First-principles data

PBEsol on HSE06 geometries gives a nearest-neighbor F(i)–Mo(In) pair in cubic indium sesquioxide (charge +1, spin 1/2, on the In site with 6 O at a mean 2.19 Å, about C1 symmetry, nucleus: In with 6 O at 2.17 to 2.31 Å, 3.75 Å from the atom with the most spin) (remark: the isotropic part lacks core polarization) an isotropic ¹¹⁵In hyperfine coupling a of 158 MHz and an axial ¹¹⁵In hyperfine coupling b (A∥ = a + 2b) of 3.67 MHz.